Calculated properties

Q: What does PET-OMat-S (machine-learned potential) give for a neutral Se vacancy (V_Se) in RbMnSe2 in I-4m2 (vs. pure elements, 36 atoms/cell)?
A: The formation energy is 1.15 eV.